First-principles data

r2SCAN with semicore states predicts that an O atom (bonded to 3 Ga and 1 Zn at 1.81 to 2.21 Å) in InGaZnO4 in a low-density amorphous state at 4.75 g/cm³ (quenched sample no. 7, free of defects) (remark: such values missed their lab check; a learned potential made the glass) has a ¹⁷O C_Q of -2.99 MHz.
HSE06 on r2SCAN geometries predicts that an O atom (bonded to 1 In, 1 Ga and 1 Zn at 1.85 to 2.19 Å) in a-InGaZnO (In:Ga:Zn = 4:2:3) (quenched sample no. 3, free of defects) (remark: such values missed their lab check; a learned potential made the glass) has a ¹⁷O C_Q of 5.89 MHz.
LAK on r2SCAN geometries predicts that an O atom (bonded to 3 In and 1 Zn; 2.96 Å from the defect) at interstitial H (charge -1; as H on metal; nearest metals In at 1.9 Å, In at 2.0 Å, In at 2.7 Å, In at 2.9 Å and In at 3.4 Å) in amorphous In-Zn-O with In:Zn = 5:1 (remark: such values missed their lab check; a learned potential made the glass; usually not the lowest form at this charge; includes a lasting rearrangement of the glass) has a ¹⁷O C_Q of -2.06 MHz.
DFT (r2SCAN) gives an O atom (bonded to 1 In, 1 Ga and 2 Zn at 1.83 to 2.31 Å) in a-InGaZnO (In:Ga:Zn = 5:1:3) (quenched sample no. 4, free of defects) (remark: such values missed their lab check; a learned potential made the glass) a ¹⁷O C_Q of 2.61 MHz and an asymmetry ηQ of the quadrupole coupling tensor of 0.55.